Computed values

According to DFT-r2SCAN, CsHBr2 (P4/mmm) has a net magnetization of 0.00 μ_B/atom.
According to DFT-r2SCAN, ThSbTe (I4/mmm, tetragonal) has a net magnetization of 0.00 μ_B/atom.
According to DFT-PBEsol, BaSrNb2O6 (Fm-3m) has a net magnetization of 0.00 μ_B/atom.
At the DFT-r2SCAN level, Nb6CO2 (P-31m, trigonal) shows a net magnetization of 0.00 μ_B/atom.
According to DFT-r2SCAN, Nb3N4 (P63/m, hexagonal) has a net magnetization of 0.00 μ_B/atom.
At the r2SCAN+rVV10 level, LiZrS2 (R-3m, rhombohedral) shows a net magnetization of 0.00 μ_B/atom.
According to r2SCAN+rVV10, K5AgBi2 (R-3m, rhombohedral) has a net magnetization of 0.00 μ_B/atom.
At the vdW-DF-cx level, Ag2BrCl (Amm2) shows a net magnetization of 0.00 μ_B/atom.
According to DFT-r2SCAN, KSr(CO3)F (P-6m2) has a net magnetization of 0.00 μ_B/atom.
At the DFT-r2SCAN level, BaPH (R3m, rhombohedral) shows a net magnetization of 0.00 μ_B/atom.
At the r2SCAN+rVV10 level, Cs2Te3 (Immm, orthorhombic) shows a net magnetization of 0.00 μ_B/atom.
According to DFT-r2SCAN, LiPtGa2 (Fm-3m) has a net magnetization of 0.00 μ_B/atom.
According to DFT-r2SCAN, Ca2ReH7 (Imm2, orthorhombic) has a net magnetization of 0.00 μ_B/atom.
At the DFT-PBEsol level, Na3LiBe2F8 (C2/c) shows a net magnetization of 0.00 μ_B/atom.
At the r2SCAN+rVV10 level, NaCuZrTe3 (Cmcm, orthorhombic) shows a net magnetization of 0.00 μ_B/atom.
At the DFT-r2SCAN level, Y3Pa2Ir2 (C2, monoclinic) shows a net magnetization of 0.29 μ_B/atom.
According to r2SCAN+rVV10, K2WCl6 (potassium hexachlorotungstate(IV)) (I4/mmm, tetragonal) has a net magnetization of 0.00 μ_B/atom.
At the optB86b-vdW level, monoclinic AlNbO4 (C2/m) shows a net magnetization of 0.00 μ_B/atom.
According to optB86b-vdW, ZnGaTeCl3 (C2/m) has a net magnetization of 0.00 μ_B/atom.
According to HSE06+D3, BiBr3 (R-3c) has a net magnetization of 0.00 μ_B/atom.
At the DFT-PBEsol level, Lu2Ir2Al (Immm, orthorhombic) shows a net magnetization of 0.00 μ_B/atom.
At the DFT-r2SCAN level, Sm3Ga5SiO14 (P3, trigonal) (remark: 4f moments left out) shows a net magnetization of 0.00 μ_B/atom.
At the DFT-PBEsol level, LiMgSn (P-62m, hexagonal) shows a net magnetization of 0.00 μ_B/atom.
According to r2SCAN+D4, BN (boron nitride) (F-43m, cubic) has a net magnetization of 0.00 μ_B/atom.